Calculated properties

formula, space group, functional, result
BaCu2SiSe3S, P1, r2SCAN+rVV10, elastic constant (C24) -6.0 GPa; elastic constant (C25) 0.1 GPa; elastic constant (C26) -4.4 GPa; elastic constant (C34) 0.2 GPa; elastic constant (C35) -1.8 GPa; elastic constant (C36) 1.6 GPa
ZrTiZnN, #63, r2SCAN, elastic constant (C44) 97.3 GPa; elastic constant (C55) 112 GPa; elastic constant (C66) 121 GPa
TaNb6Mo5, #65, r2SCAN, elastic constant (C11) 297 GPa; elastic constant (C12) 208 GPa; elastic constant (C13) 148 GPa; elastic constant (C22) 301 GPa; elastic constant (C23) 150 GPa; elastic constant (C33) 350 GPa
TiTaNb6, #38, r2SCAN, elastic constant (C11) 211 GPa; elastic constant (C12) 141 GPa; elastic constant (C13) 157 GPa; elastic constant (C22) 239 GPa; elastic constant (C23) 127 GPa; elastic constant (C33) 210 GPa
GaV2O5, #2, r2SCAN+U, elastic constant (C11) 387 GPa; elastic constant (C12) 163 GPa; elastic constant (C13) 121 GPa; elastic constant (C22) 349 GPa; elastic constant (C23) 120 GPa; elastic constant (C33) 353 GPa
Ba4Ni, #221, r2SCAN, elastic constant (C11) 22.1 GPa; elastic constant (C12) 8.6 GPa; elastic constant (C44) 9.0 GPa
BaMoO3(SeO3), #14, r2SCAN, elastic constant (C44) 42.1 GPa; elastic constant (C55) 20.6 GPa; elastic constant (C66) 25.3 GPa; elastic constant (C15) 1.8 GPa; elastic constant (C25) -0.8 GPa; elastic constant (C35) -1.8 GPa
NaBrO4·H2O, #15, r2SCAN, elastic constant (C44) 8.1 GPa; elastic constant (C55) 10.1 GPa; elastic constant (C66) 9.6 GPa; elastic constant (C15) -1.9 GPa; elastic constant (C25) -4.3 GPa; elastic constant (C35) -1.8 GPa
Sr4Zn3Al, Pmm2, r2SCAN, elastic constant (C11) 61.0 GPa; elastic constant (C12) 17.1 GPa; elastic constant (C13) 15.8 GPa; elastic constant (C22) 39.3 GPa; elastic constant (C23) 24.9 GPa; elastic constant (C33) 36.4 GPa
TiV3C2P2, #156, r2SCAN, elastic constant (C11) 381 GPa; elastic constant (C12) 113 GPa; elastic constant (C13) 160 GPa; elastic constant (C33) 413 GPa; elastic constant (C44) 214 GPa; elastic constant (C14) -3.2 GPa
MgTe2O5, #60, r2SCAN, elastic constant (C44) 36.6 GPa; elastic constant (C55) 58.5 GPa; elastic constant (C66) 40.8 GPa
Nb2WSe4S2, #160, r2SCAN+rVV10, elastic constant (C11) 180 GPa; elastic constant (C12) 56.5 GPa; elastic constant (C13) 9.9 GPa; elastic constant (C33) 49.4 GPa; elastic constant (C44) 10.9 GPa; elastic constant (C14) 0.9 GPa